With DFT-r2SCAN, we obtain for TiTa2Be2 (space group P4/mbm) (no spin) a modulus of rigidity of 94 GPa and a Young's modulus E of 238 GPa. Calculations on rhombohedral Mg6Tb (space group R-3m, No. 166) with DFT-PBE yield a modulus of rigidity of 19 GPa and a Young's modulus E of 48 GPa. With DFT-r2SCAN, we obtain for trigonal La2H3Se (space group P-3m1, No. 164) a modulus of rigidity of 24 GPa and a Young's modulus E of 64 GPa. With DFT-r2SCAN, we obtain for tetragonal Ga8NiZr2 (space group P4/mmm, No. 123) a modulus of rigidity of 43.5 GPa and a Young's modulus E of 115 GPa. With DFT-r2SCAN, we obtain for orthorhombic HgPtPd4Gd2 (space group Pmmm, No. 47) a modulus of rigidity of 44 GPa and a Young's modulus E of 119 GPa. With DFT-r2SCAN, we obtain for tetragonal Be2GdSi2 (space group I4/mmm, No. 139) a modulus of rigidity of 35.6 GPa and a Young's modulus E of 95.5 GPa. With DFT-PBE, we obtain for hexagonal CuIr2Os7 (space group P-6m2, No. 187) a modulus of rigidity of 196 GPa and a Young's modulus E of 493 GPa. With DFT-r2SCAN, we obtain for ScAuGe (space group P-62m) a modulus of rigidity of 56 GPa and a Young's modulus E of 144 GPa. With DFT-PBE, we obtain for tetragonal Ru2Re2EuB4 (space group P-4, No. 81) a modulus of rigidity of 96 GPa and a Young's modulus E of 252 GPa. With DFT-PBE, we obtain for rhombohedral V4ZrN5 (space group R-3m, No. 166) (no spin) a modulus of rigidity of 148 GPa and a Young's modulus E of 378 GPa. Calculations on monoclinic Hg3Cs2S4 (space group C2/c, No. 15) (no spin) with r2SCAN+rVV10 yield a modulus of rigidity of 9 GPa and a Young's modulus E of 23 GPa. With DFT-r2SCAN, we obtain for cubic MnTi (space group Pm-3m, No. 221) a modulus of rigidity of 60 GPa and a Young's modulus E of 143 GPa. With DFT-r2SCAN, we obtain for tetragonal GaOs4Ti2As (space group P4/mmm, No. 123) a modulus of rigidity of 115 GPa and a Young's modulus E of 302 GPa. With DFT-r2SCAN, we obtain for GaPO4 (space group C2221) a modulus of rigidity of 25.2 GPa and a Young's modulus E of 52.5 GPa. With DFT-r2SCAN, we obtain for orthorhombic Sn2Ta (space group Fddd, No. 70) a modulus of rigidity of 53 GPa and a Young's modulus E of 137 GPa. Calculations on orthorhombic Au7BaAs (space group Pmmn, No. 59) with DFT-r2SCAN yield a modulus of rigidity of 18 GPa and a Young's modulus E of 52 GPa. With DFT-r2SCAN, we obtain for orthorhombic TaAgS3 (space group Cmcm, No. 63) a modulus of rigidity of 39 GPa and a Young's modulus E of 102 GPa. Calculations on cubic Be2Zr (space group Fd-3m, No. 227) with DFT-r2SCAN yield a modulus of rigidity of 90 GPa and a Young's modulus E of 212 GPa. With DFT-r2SCAN, we obtain for tetragonal SnFeRh2 (space group I4/mmm, No. 139) a modulus of rigidity of 84 GPa and a Young's modulus E of 222 GPa. With r2SCAN+rVV10, we obtain for trigonal PdMgBiRbO6 (space group P312, No. 149) a modulus of rigidity of 27 GPa and a Young's modulus E of 68 GPa. With DFT-r2SCAN, we obtain for orthorhombic PdCuO2 (space group Pmmm, No. 47) a modulus of rigidity of 29 GPa and a Young's modulus E of 83 GPa. Calculations on C15 ScAl2 (space group Fd-3m) with DFT-PBE yield a modulus of rigidity of 70 GPa and a Young's modulus E of 165 GPa. With DFT-r2SCAN, we obtain for orthorhombic Ni2VTaB6 (space group Amm2, No. 38) a modulus of rigidity of 159 GPa and a Young's modulus E of 402 GPa. Calculations on orthorhombic Ru2EuGe2 (space group Fddd, No. 70) with DFT-r2SCAN yield a modulus of rigidity of 40 GPa and a Young's modulus E of 108 GPa.